First-principles data

When the gas-phase DEA reaction SnH$_3$F + e⁻ → SnH$_2$F + H⁻ is calculated with PBE0-D3(BJ)//ωB97X-D3(BJ) (remark: not checked against measurements), the thermochemical threshold energy at 0 K is 2.47 eV.

We ran transition-state theory on r²SCAN+rVV10 on the reaction MoCl5 → MoCl5* (between the inhibitors) at a full inhibitor layer of 1-hexene (bound by BuCHCH2 → C6H11* + ½ H2; 3.4 per nm²) on clean W(110) (1.48 nm² cell, gas at 10 Pa) (remark: not checked against measurements; from a constrained structure, not a true saddle; the adsorbed precursor is ionized, so this holds only at about one per cell; the inhibitors move aside, over an unknown barrier; the top may be a constrained point on the way into the layer; with estimated vibrations) and found that its log10 of the net rate per site in s⁻¹, ignoring competing reactions (250 °C) is 4.1, its log10 of the net rate per site in s⁻¹, ignoring competing reactions (400 °C) is 4.1 and its log10 of the net rate per site in s⁻¹, ignoring competing reactions (550 °C) is 4.0.

We ran r²SCAN+rVV10 on H adsorbed on clean Si(111)-2×2 (adatom and rest-atom structure), 7.8 atoms/nm² (1.53 nm² cell) (remark: a rebuilt layer, which a real surface needn't reach; this method missed its lab check on level shifts) and found that its highest occupied level of the slab (relative to vacuum) is -4.88 eV and its lowest unoccupied level of the slab (relative to vacuum) is -3.59 eV.

When the elementary step Ru(CH$_2$CHCHCH$_2$)(CO)$_2$* + * → Ru(CH$_2$CHCHCH$_2$)(CO)* + CO* on Ru(0001) is calculated with RPBE//rev-vdW-DF2 (remark: this method puts whole depositions too far uphill), the reaction energy (each species adsorbed separately) is -0.29 eV.

When H$_{i}$ in rutile SnO$_2$ (charge +1) is calculated with PBEsol, the distance from H to Sn (the nearest Sn) is 2.44 Å, the stretching force constant between H and Sn (the nearest Sn) is 2.4 eV/Å², the distance from H to O (the 5th to 6th nearest O) is 2.50 Å, the stretching force constant between H and O (the 5th to 6th nearest O) is -0.4 eV/Å², the distance from H to Sn (the 2nd to 4th nearest Sn) is 2.63 Å and the stretching force constant between H and Sn (the 2nd to 4th nearest Sn) is 1.7 eV/Å².

When gaseous RhF (name: rhodium monofluoride) is calculated with ωB97M-V//ωB97X-D3(BJ), the Rh 4d share of the orbital emptied by vertical ionization is 87 %, the F 2p share of the orbital emptied by vertical ionization is 11 % and the root-mean-square radius of the orbital emptied by vertical ionization is 1.1 Å.

When TiI4 adsorbed on OH-terminated amorphous SiO2 (4.1 OH nm⁻²) (adsorbed as the whole molecule, 0.69 per square nanometre) is calculated with r²SCAN+rVV10 (remark: one small patch, and a learned potential made the glass; the surface is metastable, as it has a lower form), the net Bader charge on the adsorbate is -0.02 e and the vacuum level shift on adsorption is 0.74 eV.

When the mean line of the regular O atoms inside the amorphous HfO2 in a stack of a-La$_2$O$_3$/a-HfO$_2$ stack is calculated with r²SCAN ΔSCF on HSE06 geometries (remark: one small model of the interface; includes this model's interface dipole), the core-level O 1s binding energy (from the valence band maximum of amorphous La2O3, calibrated to one measured line) is 528.81 eV.

When a regular Si-O bond near the interface of Si4O5N2 on Si(001) (0.7 Å into the Si from interface 1, total charge 0, reaction: Si-O + H2 → Si-H + H-O) is calculated with RPBE + transition-state theory with a kT/h prefactor (remark: one path at one site in one model; not checked against measurements), the log10 of the zero-point-corrected forward rate per second (at 125 °C) is -0.6, the log10 of the zero-point-corrected forward rate per second (at 400 °C) is 5.2, the log10 of the zero-point-corrected reverse rate per second (at 125 °C) is 0.9 and the log10 of the zero-point-corrected reverse rate per second (at 400 °C) is 6.0.

We ran ωB97X-D3(BJ) on gaseous CuMe2⁻ (singlet, anion of: dimethylcopper) and found that its Cu-C distance (center to ligand) is 1.973 Å and its C-Cu-C angle is 180 degrees.

We ran HSE06 on defect complex V_O + 2 H near the heterointerface of an amorphous Al$_2$O$_3$ film on amorphous InGaZnO$_4$ (0.4 Å into the amorphous Al2O3 from interface 2) (remark: one site in one model) and found that its net spin moment (charge state 0) is 0.00 μB.

We ran r²SCAN+rVV10 on a free-standing (101) film of 4 cation layers cut from anatase (I41/amd) TiO2 (2×1 cell, with 1 NH3 taken up on each face per 39 Å² cell) (remark: not checked against measurements; sensitive to the arrangement of H) and found that its mean cation Bader charge in cation layer 1 (counted from the face with the higher vacuum level) is 2.31 e, its mean cation Bader charge in cation layer 2 (counted from the face with the higher vacuum level) is 2.35 e, its mean cation Bader charge in cation layer 3 (counted from the face with the higher vacuum level) is 2.36 e and its mean cation Bader charge in cation layer 4 (counted from the face with the higher vacuum level) is 2.31 e.

When the gas-phase dissociative ionization e⁻ + GaMe2(nPr) → GaMe(nPr)⁺ + CH3 + 2 e⁻ is calculated with PBE0-D3(BJ)//ωB97X-D3(BJ) (remark: not checked against measurements), the thermochemical threshold energy at 0 K is 8.85 eV.

When a free-standing (110) film of 8 cation layers cut from tetragonal (P42/nmc) ZrO2 (indexed on a 3.6 × 3.6 × 5.2 Å cell, in-plane lattice relaxed, with areas as cut, bare) is calculated with r²SCAN+rVV10 (remark: not checked against measurements), the mean bond length of O bound to 2 cations (at the surface) is 2.03 Å, the mean Bader charge of O bound to 2 cations (at the surface) is -1.27 e, the mean bond length of O bound to 4 cations (at the surface) is 2.25 Å and the mean Bader charge of O bound to 4 cations (at the surface) is -1.34 e.

When an O atom (bonded to 1 In, 1 Ga and 1 Zn; 3.04 Å from the defect) at interstitial H (charge -1; as H on metal; nearest metals In at 1.8 Å, In at 2.9 Å, Zn at 3.3 Å, In at 3.4 Å and Zn at 3.5 Å) in a-InGaZnO$_4$ at a low density of 5.24 g/cm³ is calculated with LAK on r²SCAN geometries (remark: such values missed their lab check; a learned potential made the glass; usually not the lowest form at this charge), the quadrupole coupling C_Q of ¹⁷O is 4.58 MHz.

We ran transition-state theory on optB88-vdW//r²SCAN+rVV10 on the reaction HfCp(NMe2)3 → C11H22HfN3* + H* (by C-H scission; HfCp(NMe2)3 = (cyclopentadienyl)tris(dimethylamido)hafnium) on clean Co(0001) (0.84 nm² cell, gas at 10 Pa) (remark: r2SCAN+rVV10 missed its lab check on sticking probabilities; crowded by its periodic images) and found that its Arrhenius activation energy of the reaction from the adsorbed state (250 °C) is 0.56 eV, its log10 of the rate constant of the reaction from the adsorbed state in s⁻¹ (250 °C) is 11.9, its log10 of the reverse rate constant in s⁻¹ (250 °C) is 8.2 and its log10 of the reaction probability per collision (250 °C) is 0.0.

We ran ωB97X-D3(BJ) on the SiCl$_4$ + CH$_3$OH → SiCl$_3$OCH$_3$ + HCl TS (protolysis, gas phase) (singlet path) and found that its magnitude of the imaginary frequency is 291 cm-1 and its total Hirshfeld charge on the first reactant's atoms is -0.24 e.

When the gas-phase reaction HN(CH3)2 + cyclo[CH2SiH2CH2SiH2] → CH3N(CH3)SiH2CH2SiH2CH3 (second reactant: a molecular model of a carbosilane ring of two Si; surface modeled: a low-k organosilicate) is calculated with ωB97X-D3(BJ), the activation entropy at 298 K and 1 bar (from separated reactants, singlet path) is -169.7 J/(mol K) and the zero-point contribution to the activation enthalpy (from separated reactants, singlet path) is 1.7 kJ/mol.

When the band of the rock of CH3 bonded to C (the higher in wavenumber of 2 such; 2 modes per cell) at the reacting site after the step N-H* + Hf(MeCp)2Me(OMe) → N-Hf(MeCp)2(OMe)* + CH4 on β-Si$_3$N$_4$(0001) (NH$_2$: 6.0 nm⁻², NH: 6.0 nm⁻²) (1.5 nm² cell) is calculated with rev-vdW-DF2 (remark: such values missed their lab check in r2SCAN+rVV10; the product may have lower forms), the harmonic wavenumber (intensity-weighted mean) is 1011 cm-1.

We ran r²SCAN+rVV10 on Zr-doped tetragonal HfO$_2$ (P42/nmc) with 50% of the cation sites substituted (stress-free, one quasi-random Hf16Zr16O64 cell) and found that its volume per cation site is 33.27 Å³.

When CH$_2$CH(ads) → CH$_2$C(ads) + H(ads) on TiN(100) with mixed N/Ti termination is calculated with harmonic transition-state theory on optB88-vdW//rev-vdW-DF2 (remark: the same calculation in rev-vdW-DF2 missed its lab check on barriers), the log10 of the forward rate constant in s⁻¹ (200 °C) is -1.1, the log10 of the forward rate constant in s⁻¹ (300 °C) is 1.0, the log10 of the forward rate constant in s⁻¹ (400 °C) is 2.6 and the log10 of the backward rate constant in s⁻¹ (300 °C, per site at unit coverages) is 9.4.

We ran RPBE on a Si dangling bond (backed by three Si, a centre of the Pb family) near the interface of HfO2/SiO2 on Si(110) (0.9 Å into the Si from interface 1, the upper (110) face of Si against SiO2, total charge 0, reaction: Si• + H2 → Si-H + H) (remark: one path at one site in one model; the released atom ends up bonded, not free; the same calculation in HSE06 missed its lab check) and found that its energy of the initial state relative to the neutral dangling bond alone and H2 in the gas is 0.80 eV, its energy of the transition state relative to the neutral dangling bond alone and H2 in the gas is 2.25 eV, its energy of the final state relative to the neutral dangling bond alone and H2 in the gas is 1.15 eV and its reaction energy from separated reactants to separated products is 1.83 eV.

We ran rev-vdW-DF2 on TaBr5 adsorbed on Al-terminated Al3Ta(110) precovered with 7.2 Br per nm² (1.4 nm² cell) (remark: the surface itself rearranges; may include a further rebuilding of the surface) and found that its net Bader charge on the adsorbate is -0.01 e, its work function change on adsorption is -0.08 eV and its highest harmonic wavenumber of the adsorbate is 273 cm-1.

When WCl$_5$ adsorbate on non-crystalline Al$_2$O$_3$ with an areal density of 7.2 OH groups per nm² (coverage 0.90 per nm², intact) is calculated with ωB97M-V//r²SCAN+rVV10 (remark: not checked against measurements; one small patch, and a learned potential made the glass; the surface is metastable, as it has a lower form), the adsorption energy (negative if bound) is -2.20 eV.

When the etch step F2(g) → F (on a further Si) + F (on the site's own Si and its neighbour Ge), with the surface's Si-Ge parted (the first reaction of F2 near the Si-Si back bond of (*Ge)(*GeF)(*Si)SiF) on (2×1)-reconstructed Si$_{0.5}$Ge$_{0.5}$(100) surface with each dimer atom terminated by one fluorine atom (at a site with one Si that starts bonded to F at 1.59, Si at 2.35, Ge at 2.39 and Ge at 2.47 Å, 1.22 nm² cell) is calculated with r²SCAN+rVV10 (remark: one random arrangement of the alloy), the change in the cell's outward dipole (with the products adsorbed, from the surface before the step) is -0.01 e Å.

When an In atom (neighbours O at 2.06, 2.13, 2.16, 2.19 and 2.22 Å; nearest metal In at 3.22 Å; 2.58 Å from the defect) at an O vacancy holding one H (charge 0; as H on metal; the missing O was bonded to 4 In; nearest metals In at 2.1 Å, In at 2.1 Å, In at 2.6 Å, In at 2.6 Å and In at 2.9 Å) in amorphous In-Ga-Zn oxide (In:Ga:Zn = 3:1:1) is calculated with r2SCAN (remark: a learned potential made the glass; it may ionize in a larger cell; this form is never the stable one in HSE06), the net s spin on the atom (in its PAW sphere) is 0.010 electrons, the net p spin on the atom (in its PAW sphere) is 0.008 electrons and the net d spin on the atom (in its PAW sphere) is 0.006 electrons.

When an extra Mo atom in amorphous SiO2 with one OH group to six Si (Fermi level at mid-gap) is calculated with DD-PBE0 on r²SCAN geometries (remark: not checked against measurements; the glass is a bond-switching model; no lower charge was tried), the most stable charge state is 1 e.

We ran PBE0-D3(BJ)//ωB97X-D3(BJ) on the gas-phase ion-pair formation e⁻ + TeMe(SH) → Te(SH)⁻ + CH3⁺ + e⁻ (remark: not checked against measurements) and found that its thermochemical threshold energy at 0 K is 10.19 eV.

When W (single atom) / free-standing pristine 1L GaSe (where it lands, in a periodic sheet of 64 atoms) is calculated with HSE06+rVV10 on r²SCAN+rVV10 geometries, the highest filled level relative to the vacuum (on the atom's side) is -4.90 eV and the lowest empty level relative to the vacuum (on the atom's side) is -3.52 eV.

When one impact of a neutral 5 eV H atom on bare monoclinic HfO2(-111) (incident along the normal, aimed at a point 0.1 Å from the highest Hf atom, on a line that passes 1.69 Å from O at the top and 0.10 Å from Hf 0.9 Å below the top, slab at 0 K, depths below the host's highest atom, negative above it) is calculated with r²SCAN molecular dynamics (remark: one trajectory, not a mean), the depth of the projectile (at 0.3 fs) is -2.81 Å, the depth of the projectile (at 2.3 fs) is -2.18 Å, the depth of the projectile (at 4.3 fs) is -1.55 Å, the depth of the projectile (at 6.3 fs) is -0.92 Å, the depth of the projectile (at 9.2 fs) is -0.34 Å and the depth of the projectile (at 10 fs) is -0.40 Å.

When HCl adsorbed on bare Ge(100), with buckled dimers (p(2×2)) (coverage 0.78 per nm², reacted: split into Cl (on Ge) and H (on Ge), 1 Cl-H bond opened) is calculated with rev-vdW-DF2//r²SCAN+rVV10 (remark: the same calculation in r2SCAN+rVV10 missed its lab check; other products may be lower), the reactive adsorption energy from the gas (negative if exothermic) is -1.60 eV.

When Ca-doped anatase TiO$_2$ with 1 Ca substituting for Ti and 1 oxygen vacancy per 16 formula units (lowest arrangement found, stress-free, space group Pm, the ideal anatase cell's axes a ≤ b) is calculated with r²SCAN+rVV10 (remark: not checked against measurements; functionals give different space groups; the cell is polar, so this may be a frozen ferroelectric's response; includes local shifts around the defects), the ionic polarization from formal charges is 1.9 μC/cm².